Simulation summary

| Formula | Space group | System | Method | Remark | Result |
|---|---|---|---|---|---|
| AuSb3Se3 | No. 11 | - | r2SCAN+D4 | - | density of states within about 0.4 eV of the Fermi level 0.324 states/eV per atom |
| Ga4As3Bi | P-43m | - | r2SCAN | - | volume 24.9 Å³ per atom |
| BaAgSF(100) surface | No. 129 | film thickness 16.8 Å | PBEsol | - | surface energy 0.64 J/m² |
| Sc6AsS5 | No. 12 | - | r2SCAN | - | bulk modulus 102 GPa |
| FrLi2As(010) surface | No. 59 | film thickness 7.0 Å | PBEsol | - | computed band gap 0.63 eV |
| KZnSb | No. 187 | neutral point defect Va_{K}, 24-atom supercell, referenced to the pure elements | PET-OMat-S (machine-learned potential) | - | formation energy 1.64 eV |
| InAlPSb | Cc | Sn substituting for Sb, 1 in 8 | TASK | doubtful: the moment doesn't fit the electron count, so bands are partly filled on this k-mesh | computed widest gap near the Fermi level 1.575 eV; computed gap between filled and empty levels 0.000 eV |
| InMnI3(001) surface | No. 12 | film thickness 10.6 Å | PBEsol | not the ground state | computed band gap 1.44 eV |
| Ni2Ge3O8 | No. 12 | - | r2SCAN+rVV10 | doubtful: it includes the strain energy of another functional's geometry | formation energy -1.62 eV per atom |
| VRh3 | P63/mmc | neutral Rh vacancy, 24-atom cell, V-rich | MACE-MPA-0 (machine-learned potential) | - | formation energy 1.69 eV |
| Ca2Au4SO7 | No. 1 | intermediate pair configuration | PBEsol | - | interaction energy of the pair (negative for attraction) -0.069 eV |
| Nb2Si3C5 | P3m1 | Sb substituting for Si (site 3 of 3), 16.7% Sb | WC | - | density of states within about 0.4 eV of the Fermi level 0.284 states/eV per atom |
| Rb2PdF3Br(110) surface | No. 38 | film thickness 9.0 Å | PBEsol | doubtful: the cells may differ in a second way, such as a distortion that only some of them made, so their differences needn't come from the stated change | electron affinity 3.42 eV |
| Sc3BiTe2(100) surface | No. 139 | film thickness 8.3 Å | PBEsol | - | computed band gap 0.00 eV |
| CaPd4Bi2 | No. 136 | point defect Sr_{Ca}, on 1 of 4 sublattice sites | r2SCAN+SOC | doubtful: it includes the strain energy of another functional's geometry | substitution energy -0.19 eV |
| Ba4SbBiO | No. 107 | - | r2SCAN | - | lattice constant a 5.267 Å; lattice constant c 18.86 Å |
| RhNi3Si2 | Pmc21 | - | HISS | - | density of states within about 0.4 eV of the Fermi level 0.180 states/eV per atom |
| MgNi5P2 | Immm | (010) surface, 12.7 Å film | BEEF-vdW | - | density of states within about 0.2 eV of the Fermi level 0.614 states/eV per atom |
| Ge4Se3Te | No. 6 | neutral point defect Se_{Te}, 32-atom supercell, referenced to the pure elements | MACE-MPA-0 (machine-learned potential) | doubtful: it includes the strain energy of another functional's geometry | formation energy -0.48 eV |
| AgCu3(11-20) surface | No. 166 | film thickness 5.3 Å | AM05 | doubtful: it includes the strain energy of another functional's geometry | surface energy 1.72 J/m² |
| delta-gallium(II) selenide | - | point defect Cd_{Ga} (site 2 of 4), 4.17% Cd substitution | HSE06+D3(BJ) | doubtful | net spin moment of the cell 0.500 μB; largest spin moment on one atom 0.085 μB |
| hexagonal gallium(II) telluride | No. 194 | point defect Be_{Ga}, on 1 of 16 sublattice sites | rVV10 | - | substitution energy 0.61 eV |
| LaPt2Zn2 | P4/mmm | neutral Zn interstitial, 30-atom cell, from the pure elements | MACE-MPA-0 (machine-learned potential) | - | formation energy 0.68 eV |
| In2AlPAs2 | No. 156 | neutral point defect In_{As} (site 2 of 4), supercell of 48 atoms | PBE0 | doubtful | net spin moment of the cell 0.500 μB; largest spin moment on one atom 0.103 μB |
| Y3Sc2GaN6 | No. 8 | neutral point defect Sc_{Y} (site 3 of 3), 36-atom supercell, referenced to the pure elements | HSE06 | - | formation energy -0.39 eV |
| Ba2SrCaSe2S2 | No. 10 | - | PET-MAD-S 1.6 (machine-learned potential) | - | bulk modulus 47 GPa |
| Hf3ZrN4 | No. 160 | neutral point defect Va_{Hf} (site 1 of 3), supercell of 32 atoms | r2SCAN | - | density of states within about 0.4 eV of the Fermi level 0.283 states/eV per atom |
| Ti5Co3Al2(110) surface | No. 123 | film thickness 8.1 Å | r2SCAN | doubtful | density of states within about 0.2 eV of the Fermi level 0.704 states/eV per atom; spin polarisation near the Fermi level 23.49 %; largest spin moment on one atom 1.461 μB |
| Nb6Mo5Pt | No. 71 | - | r2SCAN+D3(BJ) | - | computed band gap 0.00 eV |
| Zr6FeSi2 | No. 157 | neutral point defect Va_{Zr} (14-fold site), 27-atom supercell, referenced to the pure elements | optPBE-vdW | doubtful: it includes the strain energy of another functional's geometry | formation energy 2.54 eV |
| SnSi11 | No. 6 | point defect As_{Si} (site 6 of 11), on 1 of 22 sublattice sites | LDA | doubtful: it includes the strain energy of another functional's geometry | substitution energy 0.27 eV |
| K2AuCoO4 | No. 38 | - | PBEsol | without LO-TO splitting | highest zone-center phonon frequency 629 cm⁻¹ |